{"formula": "hydroxylated α-Al2O3(1-102), with 4.1 terminal OH and 4.1 bridging OH per nm², after adsorbing 6.6 HCl per nm²", "case": "1.22 nm² cell", "xc": "r²SCAN+rVV10", "remark": "a rebuilt layer, which a real surface needn't reach; from a provisional projection; the starting surface has a lower form", "mean ICOHP per Cl–Al bond, added Cl with 1 Al neighbours [eV]": -6.50, "⟨ICOBI⟩(Cl–Al), added Cl, CN_Al = 1": 0.73}
{"formula": "β-ZrF4(-111)", "case": "reaction Zr(Me2amd)2* + F* + H(Me2amd)(g) → Zr(Me2amd)3* + HF(g) (Me2amd = N,N'-dimethylacetamidinate) at a top Zr atom (originally bonded to 6 F), 1.80 nm² cell", "xc": "HSE06-D3(BJ)//r²SCAN+rVV10", "remark": "not checked against measurements", "ΔE of ligand uptake [eV]": 0.01}
{"formula": "pristine Nb(110) surface", "case": "reaction Ti(NMe2)4 → Ti(NMe2)3* + NMe2* (dissociative adsorption), 1.23 nm² cell", "xc": "r²SCAN+rVV10", "remark": "this method missed its lab check on barriers; its electronic state is in doubt", "activation energy with respect to the adsorbed reactant [eV]": 0.44, "E_TS − E(separated reactants) [eV]": -2.60, "reverse activation energy [eV]": 0.07, "ΔE‡_overall, largest rise from any state to a subsequent one [eV]": 0.44}
{"formula": "HCOO adsorbed on C6H6-precovered Mo(321) with 1.2 C6H6 per nm²", "case": "1.67 nm² cell", "xc": "rev-vdW-DF2", "remark": "this method missed its lab check on clean surfaces", "formation energy E_f with respect to gaseous H2O, CH4 and H2 [eV]": -0.47}
{"formula": "Cl elimination from adsorbed MoOCl4 to adsorbed MoOCl3 on Si-terminated Mo3Si(110) already carrying 7.4 Cl/nm²", "case": "1.35 nm² cell", "xc": "harmonic transition-state theory on optB88-vdW//rev-vdW-DF2", "remark": "the same calculation in rev-vdW-DF2 missed its lab check on clean surfaces' barriers; the layer rearranges into a higher form than its reference, and a lower one may exist; any barrier to entering the layer is left out; only an estimate, as no saddle converged; may be too fast, as any rise to the separated fragments isn't counted", "decadic logarithm of the reactive sticking coefficient at 300 °C in the absence of blocking by the layer": -8.8}
{"formula": "β-Si3N4(0001) with 6.0 F and 6.0 NH per nm²", "case": "Hf atom (bonded to 4 Cl, and to F of the surface) of intact adsorbed HfCl4, coverage 0.67 per nm²", "xc": "PBEsol ΔSCF on r²SCAN+rVV10 geometries", "remark": "not checked against measurements; less sure for a transition metal in a compound", "Hf 4f7/2 CLS relative to Hf coordinated to 4 Cl in an isolated HfCl4 molecule [eV]": -1.15}
{"formula": "tetragonal STO", "case": "gold substituting for titanium, net spin 1 μB at charge 0 and 0 μB at charge -1", "xc": "r2SCAN", "remark": "one charge is never the lowest (negative U); depends on the cell's size; may include a distortion of the host itself", "mass-weighted displacement ΔQ between charge states 0 and -1 [amu^½ Å]": 4.24, "max. atomic displacement, 0/-1 [Å]": 0.38}
{"formula": "clean C54-TiSi2(001)", "case": "C atom (in C9H24N3Ti; bonded to 3 H and N; C-N 1.47 Å; one of 2 alike) of reacted Ti(NEtMe)4 (split into C9H24N3Ti (on Si and Ti) and C3H8N (on Ti)), coverage 0.64 per nm²", "xc": "r²SCAN+rVV10", "remark": "the thin slab distorts; the surface is metastable, as it has a lower form; other products may be lower", "distance from C to its nearest bonded H neighbour [Å]": 1.09, "longest C–H bond length [Å]": 1.10, "z − z(top heavy atom of the adsorbate-free surface) [Å]": 2.6}
{"formula": "c-indium(III) oxide", "case": "magnesium–fluorine complex (Mg_In–F_i), charge -1, spin 1/2, on the In site with 6 O at a mean 2.18 Å, about C1 symmetry, nucleus: Mg with 6 O at 2.01 to 2.20 Å, part of the defect, 2.01 Å from the atom with the most spin", "xc": "r²SCAN on HSE06 geometries", "remark": "a lower, rearranged state exists", "magnesium-25 quadrupole coupling constant eQV_zz/h [MHz]": -8.29, "Voronoi spin population of the atom [electrons]": -0.005}
{"formula": "the reaction SiBr* + H* → HBr* + Si* on Mo/Si-terminated tetragonal MoSi2(110)", "xc": "r²SCAN+rVV10//rev-vdW-DF2", "remark": "the same calculation in rev-vdW-DF2 missed its lab check; the path's real top is probably higher; only an estimate, as no saddle converged", "activation energy relative to the separately adsorbed reactants [eV]": 1.26}
{"formula": "monoclinic HfO2", "sg": "P21/c", "case": "Lu on Hf's site next to Ta on Hf's site, charge +1, spin 1/2, about C1 symmetry, nucleus: Hf with 7 O at 2.06 to 2.18 Å, 2.16 Å from the atom with the most spin", "xc": "r²SCAN on HSE06 geometries", "Voronoi spin population of the atom [electrons]": -0.014}
{"formula": "Si(111):H with one H on every top-layer Si atom, after uptake of 5.2 HF per nm²", "case": "1.15 nm² cell", "xc": "r²SCAN+rVV10", "remark": "a rebuilt layer, which a real surface needn't reach; this method missed its lab check on level shifts", "ΔE_vac vs. the unmodified surface (referenced to the potential deep in the slab) [eV]": 0.92}
{"formula": "substitutional Nb at a site 4.6 Å below the Pt(111) surface", "xc": "rev-vdW-DF2", "remark": "this method missed its lab check on pure metals", "Nb_Pt defect formation energy with chemical potentials from solid Nb and solid Pt [eV]": -3.40}
{"formula": "Ti-O bond breaking by HF(aq) plus H3O⁺(aq) in TiO2 modeled as a Ti(OH)F2-OTi(OH)3 cluster", "case": "3 further explicit waters, etchant at 1 mol/L, its parts already together, a path on which the metal first binds the new group", "xc": "r²SCAN-D4/SMD//B3LYP-D4", "remark": "this method missed its lab check; includes the metal's uptake of water; the metal may hold too few waters; forms with a further bridge, which can be much lower, were left out", "relative free energy of the product complex (PC) at 25 °C, with the sum of the isolated reactants set to zero [kJ/mol]": -53.7}
{"formula": "the aqueous cleavage of the Si-N bond of Si(NHSiH3)F2-NHSiH3 (a cluster model of silicon nitride) by HF2⁻", "case": "3 further explicit waters, etchant at 1 mol/L, associative path", "xc": "ωB97M-V/SMD//B3LYP-D4", "remark": "this method missed its lab check", "free energy of adduct intermediate IM3 with respect to the isolated reactants at 25 °C [kJ/mol]": -0.5}
{"formula": "reaction TaBr5(g) + H2(g) + NH3(g) → TaN(s) + 5 HBr(g)", "xc": "RPBE//rev-vdW-DF2", "remark": "this method missed its lab check, putting depositions too far uphill", "reaction energy without zero-point or thermal corrections [eV]": 2.55, "Δ_rG at 200 °C, p_i = 1 bar for every gas [eV]": 1.00, "Δ_rG at 300 °C, p_i = 1 bar for every gas [eV]": 0.75, "Δ_rG at 400 °C, p_i = 1 bar for every gas [eV]": 0.51}
{"formula": "subsurface interstitial H under the Ni-terminated δ-Ni2Si(100) surface", "case": "axes b < a < c, the most weakly bound atom of an adsorbed layer of 9.6 H atoms/nm² (5 per cell), with the others left on the surface, most stable site up to 2.15 Å deep", "xc": "RPBE on rescaled rev-vdW-DF2 geometries", "remark": "the same calculation in rev-vdW-DF2 missed its lab check on pure metals; reference state: metastable, as a structure with two adatoms bonded lies lower", "ΔE relative to on-surface H [eV]": 0.82}
{"formula": "single W adatom on Al(111) with In in a quarter of its top layer", "xc": "PBEsol", "remark": "the same calculation in r2SCAN+rVV10 missed its lab check on metal adatoms; the adatom is metastable, as it's lower once it enters or rearranges the surface; functionals disagree on its spin; the added element's arrangement is assumed", "adatom adsorption energy, E_ads = E(slab+atom) − E(slab) − E(atom) [eV]": -5.666}
{"formula": "4H-silicon carbide", "sg": "P63mc, no. 186", "case": "scandium–vacancy complex (Sc_Si–Va_Si), on the quasi-cubic site of Si and the quasi-cubic site of Si, net spin 2 μB at charge -1 and 3 μB at charge -2, in a metastable form at charge -2", "xc": "DD-r²SCAN", "remark": "the same atoms are lower as another defect; the spin is unsure; a lower electronic state was found; the pair isn't bound at some charges; such values missed their lab check", "E_opt (vertical), electron photoionization to the conduction band from charge -2 [eV]": 1.84, "vertical emission energy for radiative hole capture at charge state -2 [eV]": 1.67}
{"formula": "amorphous SiO2 with 1.4 free OH groups per square nanometre", "case": "ligand transfer O* + WOF4 → O-WOF3* + F*, which hands F to a top Si atom (originally bonded to 4 O), 1.45 nm² cell", "xc": "rev-vdW-DF2//r²SCAN+rVV10", "remark": "not checked against measurements; a higher saddle may lie on the way; one patch of a glass that a learned potential made; the site is in a strained three-membered ring; the surface is metastable, as it has a lower form", "reaction barrier with respect to the adsorbed reactant [eV]": 0.81, "E_TS − E_separated reactants [eV]": 0.03, "reverse activation energy [eV]": 1.77, "max_(i<j) (E_j − E_i) along the reaction path [eV]": 0.81}
{"formula": "an extra Sn atom in amorphous Ta2N", "case": "relaxed from the largest voids, mean over sites", "xc": "PBEsol on r²SCAN geometries", "remark": "the same calculation in r2SCAN missed its lab check; a learned potential made the glass; single hops understate the barrier to diffusion", "single-hop diffusion barrier, easiest hop [eV]": 2.18}
{"formula": "gas-phase abstraction Ir(EtCp)(CO)2 + NH2 → Ir(cyclo[C(CHCH3)CHCHCHCH])(CO)2 + NH3", "xc": "ωB97X-D3(BJ)", "Δ_rS(298 K, 1 bar) [J/(mol K)]": 13.6, "zero-point energy correction to the reaction enthalpy [kJ/mol]": 2.3}
{"formula": "Zr_Si near the interface of amorphous SiO2 capped with orthorhombic Hf0.5Zr0.5O2(100)", "case": "1.1 Å into the amorphous SiO2 from interface 1, at a site bonded to 4 O", "xc": "r2SCAN", "remark": "one site in one model; shallow levels aren't counted", "stable charge state with the Fermi level at the VBM of orthorhombic Hf0.5Zr0.5O2 [e]": 2, "favoured charge state with the Fermi level at the conduction band edge of orthorhombic Hf0.5Zr0.5O2 [e]": 0.00}
{"formula": "rutile SnO2", "sg": "P42/mnm", "case": "vacancy of Sn, net spin 0 μB at charge 0 and 1 μB at charge -1, in a metastable form at charge 0", "xc": "DD-r²SCAN", "remark": "the same atoms are lower as another defect", "mass-weighted displacement ΔQ between charge states 0 and -1 [amu^½ Å]": 6.32, "max. atomic displacement, 0/-1 [Å]": 1.01}
{"formula": "CaF2 (calcium fluoride)", "sg": "Fm-3m, no. 225", "case": "gallium interstitial defect, in the lowest form on its migration path", "xc": "r2SCAN", "remark": "depends on the cell's size; an unsure charge correction; not checked against measurements", "ΔV_rel (q = +3, E_F = E_V) [Å3]": 31.1, "charge-state +3 relaxation volume, Fermi level pinned to the conduction band edge [Å3]": 63.3}
{"formula": "Cu-site Cl at the symmetric tilt grain boundary with (112) boundary plane and [1-10] tilt axis in θ-CuAl2", "case": "substituting for Cu 1.3 Å from the boundary plane, one solute atom per 0.83 nm²", "xc": "r2SCAN", "remark": "not checked against measurements; the solute relaxes over 1 Å off that site", "segregation energy from its most stable form, off the lattice sites beside an empty Cu site, in bulk CuAl2 (negative if bound) [eV]": -0.84}
{"formula": "a-InGaZnO4 with 6.9 surface OH sites per nm²", "case": "band of the O-H stretch of OH bonded to Ga (the higher in wavenumber of 2 such; one mode per cell) at the reacting site after the step O-GaMe2* + H2O → O-GaMe(OH)* + CH4 (earlier: GaMe3 binds at O-H and loses Me as CH4), 1.2 nm² cell", "xc": "PBEsol", "remark": "not checked against measurements; one small patch, and a learned potential made the glass; the product may have lower forms; rough, from few k-points", "infrared band strength per cell, summed over the two in-plane axes [km/mol]": 47}
{"formula": "interstitial hydrogen near the 4H-SiC(1-100)/SiO2 interface", "case": "5.6 Å into the amorphous SiO2 from interface 2, bonded to 1 O at charge +1, bonded to 1 O at charge -1", "xc": "HSE06", "remark": "one site in one model; the H stays a proton, with its electrons on the stack's own atoms; this method missed its lab check", "29Si isotropic hyperfine interaction at the main spin-bearing atom, charge state 0 [MHz]": -1305.1}
{"formula": "AlN (aluminum nitride)", "case": "calcium–hydrogen complex (Ca_Al–H_i), charge +1, spin 1/2, about C1 symmetry, nucleus: N with 4 Al at 1.86 to 1.90 Å, 2.8 Å from the atom with the most spin", "xc": "DD-PBE0 on HSE06 geometries", "a_iso(¹⁴N) [MHz]": 3.98, "dipolar hyperfine coupling T of ¹⁴N (A∥ = A_iso + 2T) [MHz]": 3.38, "¹⁴N quadrupole coupling constant e²qQ/h [MHz]": -0.10, "Voronoi spin population of the atom [electrons]": 0.059}
{"formula": "WSi2 (tungsten disilicide)", "sg": "I4/mmm, no. 139", "case": "yttrium impurity atoms dissolved, rich limits set by the pure elements or spontaneous vacancies, ignoring other compounds", "xc": "optB86b-vdW on r²SCAN geometries", "remark": "the same calculation in r2SCAN missed its lab check; may not be converged with the cell's size; this route is in doubt", "W-rich equilibrium activation enthalpy of diffusion via V_W, with its most stable site as the zero of energy [eV]": 8.44, "Si-rich equilibrium activation enthalpy of diffusion via V_W, with its most stable site as the zero of energy [eV]": 7.52}
{"formula": "pristine Ru(0001)", "case": "band of the C-H stretch of CH3 bonded to N (the highest in wavenumber of 3 such; 2 modes per cell) at the reacting site after the step SiMe3* → SiMe2* + Me* (earlier: SiMe3(NMe2) dissociates at its bond to NMe2), 1.0 nm² cell", "xc": "PBEsol", "remark": "such values missed their lab check in r2SCAN+rVV10; the product may have lower forms", "mean harmonic wavenumber weighted by IR intensity [cm-1]": 2901}
{"formula": "gas-phase oxidative addition Rh(hfac)(CO)2 + N2H4 → Rh(hfac)(NH2)2(CO)2", "case": "hfac: hexafluoroacetylacetonate", "xc": "transition-state theory with Eckart tunneling on ωB97M-V//ωB97X-D3(BJ)", "remark": "this method missed its lab check on rates; spin-contaminated; may be far slower at low pressure", "log₁₀ reaction probability per collision (100 °C, high-pressure limit)": -32.9, "log₁₀ reaction probability per collision (200 °C, high-pressure limit)": -27.1, "log₁₀ reaction probability per collision (300 °C, high-pressure limit)": -23.2, "log₁₀ reaction probability per collision (400 °C, high-pressure limit)": -20.4}